Calculated properties

Sr3Rh4Sn4 (space group I-43m), neutral Sn vacancy, Sn-rich / DFT-r2SCAN / defect formation enthalpy ΔHf 2.79 eV
CaMg₃O₄ (space group Cmmm), point defect V_O⁰, at the O-rich extreme / DFT-r2SCAN / defect formation enthalpy ΔHf 7.08 eV
Ca₂Pt₂Al (space group Fdd2), point defect V_Ca⁰, at the Ca-rich extreme / DFT-r2SCAN / defect formation enthalpy ΔHf 2.81 eV
ThFeAsN (space group P4/nmm), point defect V_N⁰, at the N-rich extreme / DFT-r2SCAN / defect formation enthalpy ΔHf 2.82 eV
MgMoN₂ (space group P6₃/mmc), point defect V_Mg⁰, at the Mg-rich extreme / DFT-r2SCAN / defect formation enthalpy ΔHf 2.23 eV
B2 AuZn (space group Pm-3m), neutral Zn vacancy, Zn-rich / DFT-r2SCAN / defect formation enthalpy ΔHf 0.53 eV
Ga4AlN5 (space group I-4m2), neutral N vacancy, N-rich / DFT-r2SCAN / defect formation enthalpy ΔHf 4.12 eV
PtCu₅Al₂ (space group P4̄m2), point defect V_Al⁰, at the Al-rich extreme / DFT-r2SCAN / defect formation enthalpy ΔHf 2.18 eV
LaAu₃Zn₂ (space group P6/mmm), point defect V_Zn⁰, at the Zn-rich extreme / DFT-r2SCAN / defect formation enthalpy ΔHf 0.70 eV
ordered Ga₀.₅Al₀.₅Sb (space group R3m), point defect V_Ga⁰, at the Ga-rich extreme / DFT-PBEsol / defect formation enthalpy ΔHf 2.09 eV
ZnMnSnO₄ (space group P4₁22), point defect V_Mn⁰, at the Mn-rich extreme / r2SCAN+U / defect formation enthalpy ΔHf 6.06 eV
Fe₂Pt (space group I4₁/amd), point defect V_Fe⁰, at the Fe-rich extreme / DFT-r2SCAN / defect formation enthalpy ΔHf 1.30 eV